With r2SCAN+rVV10, we obtain for the point defect Va_S× in Cs₂Al₂P₂S (space group C2/m) (35-atom host supercell, chemical potentials taken from the elemental phases) a formation energy E_f of 3.89 eV.
With DFT-HSE06, we obtain for the (101) surface plane of Zr₄AlAs (space group P4/mcc) (8.4 Å thick) a work function φ of 3.52 eV.
With DFT-HSE06, we obtain for the (100) surface plane of Mg₃Rh₂Zn₄ (space group C2/m) (8.3 Å thick) (remark: doubtful: it includes the strain energy of another functional's geometry) a γ_surf of 1.44 J/m².
With DFT-r2SCAN, we obtain for InGaB2As4 (space group P1) a directionally averaged hole effective mass (harmonic mean) of 0.157 m₀.
With DFT-HSE06, we obtain for NbSe₄ (space group P4/mcc) a theoretical E_g of 0.00 eV.
With DFT-r2SCAN, we obtain for ScBiO₃ (space group P2₁/c) a theoretical minimum direct energy gap of 3.281 eV.
Calculations on Hf₂RuPdBi₂ (space group I4̄2d) with DFT-PBEsol yield a bulk modulus K of 132 GPa.
Calculations on a 2D sheet of Hf₄ZrSe₁₀ (space group C2/m) (layer count 2) with r2SCAN+D3(BJ) yield an EA of 5.03 eV.
Calculations on a neutral Cu vacancy in Ti2WCu (space group P4/mmm) (32-atom cell, from the pure elements) with r2SCAN+D3(BJ)-ATM yield a formation energy E_f of 1.64 eV.
With PBEsol+DMFT, we obtain for Cr substituting for Sn in Ag2ZnSnS4 (space group I-42m) (1 in 4) a largest paramagnetic-state d-shell local moment at long times of 2.240 μ_B and a largest equal-time local magnetic moment of any d shell of 2.663 μ_B.
Calculations on InGa₅TeSeS₄ (space group Cm) with MACE-MPA-0 (machine-learned potential) (remark: doubtful: it includes the strain energy of another functional's geometry) yield a formation enthalpy of -0.56 eV per atom.
Calculations on the point defect Va_Sb× (site 4 of 7) in InGa₅AlSb₇ (space group Cm) (simulation box of 28 atoms) with DFT-r2SCAN yield a mean outward relaxation of the nearest neighbours around the defect of -0.184 Å and a maximum atomic displacement in the host lattice of 0.724 Å.
Calculations on Sr₄Li₄Cu₃AgO₈ (space group Pm) with DFT-HSE06 yield a theoretical E_g of 3.21 eV.
Calculations on the point defect N_O (site 1 of 4) in La₂TaNbO₈ (space group C2) (substituted fraction x = 1/16) with DFT-PBEsol yield a substitution energy of 5.18 eV.
With optB88-vdW, we obtain for SrCa2Zn3 (space group P4/mmm) a theoretical E_g of 0.00 eV.
With r2SCAN+rVV10, we obtain for the point defect Ni_Cr in Rb₂CrH₅ (space group P4/mmm) (substituted fraction x = 1/4) (remark: not the ground state) a substitution energy of -0.03 eV.